Calculated properties

Compound & Space group & Case & Theory & Result \\
\hline
cubic ZnS & - & cobalt at the zinc position (Co_Zn), Co doping level: 12.5% & DFT-HSE06 & lattice constant a 5.420 Å; mean distance from the doped site to its 4 nearest neighbours 2.335 Å; change in volume per atom -0.287 % \\
CsCaSbBr6 & P312 & - & DFT-HSE06 & lattice constant a 7.453 Å; lattice constant c 8.095 Å; density 3.301 g/cm³; mean distance to the nearest neighbour 2.924 Å; shortest distance between two atoms 2.817 Å \\
BaGaSbF & P4/nmm & - & DFT-r2SCAN & lattice constant a 4.862 Å; lattice constant c 8.418 Å; density 5.804 g/cm³; mean distance to the nearest neighbour 2.748 Å; shortest distance between two atoms 2.713 Å \\
MgAuCu2 & I4/mmm & - & DFT-r2SCAN & lattice constant a 3.858 Å; lattice constant c 7.720 Å; density 10.07 g/cm³; mean distance to the nearest neighbour 2.728 Å; shortest distance between two atoms 2.728 Å \\
Sn4Ge3 & P1 & - & DFT-r2SCAN & lattice constant a 4.376 Å; lattice constant b 7.597 Å; lattice constant c 13.11 Å \\
HfCoSi & Pnma & - & DFT-r2SCAN & lattice constant a 6.361 Å; lattice constant b 3.811 Å; lattice constant c 7.018 Å; density 10.37 g/cm³; mean distance to the nearest neighbour 2.442 Å; mean distance from Hf to its 16 nearest neighbours 2.955 Å \\
In6GaP7 & P1 & S substituting for P (site 2 of 4), 1 in 14 & DFT-r2SCAN & lattice constant a 5.872 Å; lattice constant b 7.202 Å; lattice constant c 9.292 Å; mean distance from the doped site to its 4 nearest neighbours 2.609 Å; change in volume per atom 1.331 % \\
MoGeSi & P4/mmm & - & DFT-r2SCAN & lattice constant a 3.262 Å; lattice constant c 8.009 Å \\